DFT results

oxygen interstitial close to the amorphous SiO₂/amorphous InGaZnO₄ interface, 1.2 Å into the amorphous InGaZnO4 from interface 1, bonded to 1 In + 1 O at charge +2, bonded to 2 Ga + 1 In at charge -2 by r2SCAN (remark: one site in one model; the glass itself may hold the carrier; the defect moves or rebonds away from this site; the same calculation in HSE06 missed its lab check) -> thermodynamic charge-state transition energy (+1/0) measured from the valence band top of amorphous InGaZnO₄ 0.37 eV
Mg on Ga's site near the interface of amorphous HfO2 on amorphous InGaZnO4, 3.1 Å into the amorphous InGaZnO4 from interface 1 by HSE06 (remark: one site in one model; includes a wider rearrangement of the stack; involves a charge at which the stack's own anions bond to each other; this method missed its lab check) -> thermodynamic charge-state transition energy (+1/-1) measured from the valence band top of amorphous InGaZnO₄ 1.51 eV
near-interface N_O plus H in an a-Al₂O₃/a-InGaZnO₄ stack, a-InGaZnO₄ side of interface 2, d = 2.7 Å by TASK (remark: one site in one model; a metastable level in HSE06; the passivant doesn't stay bonded at the defect; a nearby site is lower; a lower state of another sort isn't counted; includes a wider rearrangement of the stack; an unsure charge correction; the same calculation in HSE06 missed its lab check) -> thermodynamic charge-state transition energy (+6/+5) measured from the valence band top of amorphous InGaZnO₄ 1.10 eV